Calculated properties

Formula	Symmetry	System	Functional	Remark	Result	expt.
PtCu₂Al₂	P3m1	neutral Pt vacancy, 30-atom cell, from the pure elements	r²SCAN	-	energy of formation 3.17 eV	-
CaMg6Zn6	P6/mmm	Cd substituting for Mg (15-fold site), 1 in 18	r²SCAN+SOC	-	mean density of states in a window of roughly ±0.4 eV centred on E_F 0.287 states/eV per atom	-
AlIn₂GaAs₄	P-42m	-	PBEsol	-	Γ-point frequency of the computational cell's topmost phonon branch 335.1 1/cm; mixing enthalpy with respect to P-43m AlGa₃As₄ and P-43m AlIn₃As₄ 10.43 meV per atom	-
Rb₂MnSe₂	Ibam	substitutional K impurity at the Rb site, 1 in 12	r²SCAN	not the ground state	net spin magnetic moment per cell 30 μ_B; largest single-site spin moment (m_max) 4.443 μ_B	-
Nb	Cccm	(001) surface, 21.6 Å film	HSE06	-	computed band gap 0.00 eV	bulk Nb (phase not stated): band gap = 0 eV (a metal, no gap)
CdZn2Te3	Imm2	(010) surface, 6.6 Å film	bond-order (force field)	-	γ_surf 0.71 J m-2	-
Hf₂CSb	R-3m	(11-20) facet, 10.1 Å film	r²SCAN	-	avg. NN distance r_NN 2.419 Å; height difference between the highest and lowest nuclei in the film 9.323 Å; closest atom–atom distance 2.162 Å	-
MgCN₂	R-3m	substitutional Se impurity at the Mg site, 25% Se	HSE06	-	computed largest gap near E_F 2.352 eV; computed ε(lowest unoccupied) − ε(highest occupied) 2.352 eV	-
Ag2SiS3	Cmc21	(100) surface, 11.4 Å film	HSE12s	-	computed minimum vertical band gap 3.096 eV	-
Zr₂Rh₂In	P4/mbm	(100) facet, 7.5 Å film	optB88-vdW	doubtful: it includes the strain energy of another functional's geometry	γ_surf 1.92 J m-2	-
Ac4O4BrCl3	I4mm	-	r²SCAN	-	ε_∞ (isotropic average) 3.841; mean long-wavelength refractive index 1.960; n_e − n_o -0.036	-
ScWO₄	Cmmm	(010) facet, 10.4 Å film	PBEsol	-	work function φ 4.27 eV	-
HfZr₃NbN₅	I4mm	(110) facet, 4.5 Å film	optPBE-vdW	doubtful: it includes the strain energy of another functional's geometry	γ_surf 1.55 J m-2	-
CaP	P-62m	substitutional As impurity at the P site (site 2 of 2), 1 in 36	HSE06	-	a-axis length 7.650 Å; unit cell dimension c 5.717 Å; mean distance between the dopant and the closest atom 2.416 Å; ΔV_atom/V_atom 0.249 %	-
Cd₄AsSe₂I	I-42m	neutral I vacancy, 32-atom cell	DSH	-	computed largest gap near E_F 0.859 eV; computed ε(lowest unoccupied) − ε(highest occupied) 0.000 eV	-
Ta₂Mn	I4/mmm	(001) facet, 9.7 Å film	HSE03	doubtful: it includes the strain energy of another functional's geometry	γ_surf 3.35 J m-2	-
CaZn₄Si₃	P4/mmm	-	HSE06	-	mean density of states in a window of roughly ±0.4 eV centred on E_F 0.148 states/eV per atom; G_VRH 41.61 GPa; Young's modulus (Voigt–Reuss–Hill average) 105.2 GPa; C11 117.8 GPa; C12 49.54 GPa; C13 50.44 GPa	-
Ga₂SSe₂	I4₁md	neutral S vacancy, 30-atom cell, from the pure elements	AM05	doubtful: it includes the strain energy of another functional's geometry	energy of formation 2.26 eV	-
Ir₂CuPd	F222	-	r²SCAN	-	elastic-constant Debye temperature T_D 356.5 K	-
Ti₂Au₂C	R-3m	(10-11) facet, 10.5 Å film	LDA	-	work function φ 3.81 eV	-
Sc5As4Se	Immm	(010) surface, 5.4 Å film	rev-vdW-DF2	-	work function φ 3.93 eV	-
Hf₇TiC₈	C2/m	substitutional Zr impurity at the Hf site (site 4 of 4), 1 in 14	SevenNet-0 (machine-learned potential)	-	ΔE_sub 0.32 eV	-
CrPdAs	Pnma	(001) surface, 15.1 Å film	r²SCAN	-	mean density of states in a window of roughly ±0.2 eV centred on E_F 0.395 states/eV per atom; electron spin polarization in an energy window around E_F 27.55 %; largest single-site spin moment (m_max) 3.590 μ_B	-
TaNbPdS₆	Cm	-	TM	-	computed band gap 0.00 eV	-